r2SCAN meta-GGA run on La4CuN2 in Cmcm finished: mean Bader charge on lanthanum atoms = 1.30 e, mean Bader charge on copper atoms = -1.58 e, mean Bader charge on nitrogen atoms = -1.81 e